{"formula": "Cs2LiCr(CN)6", "sg": "Fm-3m", "xc": "r²SCAN", "remark": "has imaginary modes; without LO-TO splitting", "top zone-centre optical mode [cm^-1]": 2194}
{"formula": "Be2Sn2As3P", "sg": "C2", "case": "at 600 K", "xc": "r²SCAN", "lattice thermal conductivity κ_L [W/(m·K)]": 11, "lattice thermal conductivity κ_pure of isotopically pure material [W/(m·K)]": 11, "lattice thermal conductivity at a crystallite size of 100 nm [W/(m·K)]": 4.6, "lattice component of thermal diffusivity [mm²/s]": 5.8, "C_V/V [MJ/(m³ K)]": 1.84, "heat-capacity-weighted anharmonic phonon linewidth as a percentage of frequency": 1.2}
{"formula": "Nb3TiO6", "sg": "R-3, rhombohedral", "xc": "r²SCAN+U", "mean linear thermal expansivity at 1000 K [10⁻⁶/K]": 6.4, "mean linear thermal expansivity at 1300 K [10⁻⁶/K]": 6.5}
{"formula": "Ti2Y2O5S2", "sg": "I4/mmm, tetragonal", "xc": "r²SCAN", "hull distance [meV/atom]": 0.0, "energy of cohesion [eV atom⁻¹]": 6.63, "density ρ [g/cm3]": 4.25}
{"formula": "FeAg3F8", "sg": "P1, triclinic", "xc": "r²SCAN+U", "remark": "has imaginary modes", "softest phonon mode frequency (negative if unstable) [cm^-1]": -16}
{"formula": "hexagonal CrSi2", "case": "hole carriers", "xc": "r²SCAN + SOC", "remark": "The undoped crystal's own electrons and holes change the coefficient by 10 μV/K or more up to 10¹⁹ per cm³ at 600 K and up to 10²⁰ at 900 K, and the second set's often at heavier doping and lower temperature too. Those values hang on the gap, and on giving electrons and holes the same relaxation time. HSE06 gives these bands a gap of 1.37 eV", "thermoelectric power at 600 K and a carrier density of 1e+18 cm⁻³ [uV/K]": 248, "thermoelectric power at 600 K and a carrier density of 1e+19 cm⁻³ [uV/K]": 500, "thermoelectric power at 600 K and a carrier density of 1e+20 cm⁻³ [uV/K]": 327, "thermoelectric power at 600 K and a carrier density of 1e+21 cm⁻³ [uV/K]": 159}
{"formula": "Co4Cu3CaO12", "sg": "Im-3, cubic", "xc": "r²SCAN", "nearest-neighbour Cu–O distance [Å]": 1.84, "nearest-neighbour Co–O distance [Å]": 1.89, "nearest-neighbour Ca–O distance [Å]": 2.51}
{"formula": "shirokshinite (Mg2NaKSi4O10F2)", "case": "hole carriers", "xc": "HSE06 + SOC", "remark": "The holes are so heavy that they may hop rather than move in bands, which the calculation assumes", "peak relaxation-time-normalized power factor at room temperature [×10¹⁰ W/(m K² s)]": 5.3, "peak relaxation-time-normalized power factor at 600 K [×10¹⁰ W/(m K² s)]": 6.4, "peak relaxation-time-normalized power factor at 900 K [×10¹⁰ W/(m K² s)]": 8.5}